Calculated properties

| crystal | space group | system | theory | remark | specific surface energy [J m⁻²] |
|---|---|---|---|---|---|
| (21-1) Pd5Se surface | C2/m, no. 12 | - | r²SCAN | - | 0.85 |
| MgTi4V7O16 | R-3m | (01-15) surface | r²SCAN+U | - | 1.76 |
| CoBr2 | Pna21 | (121) surface | r²SCAN+rVV10 | may be polar | 0.45 |
| (11-22) KCuTe surface | P63/mmc, no. 194 | - | r²SCAN+rVV10 | - | 0.51 |